First-principles data

crystal	space group	method	E_f [eV atom⁻¹]
Co₇Ge	Pmm2	r²SCAN	-0.01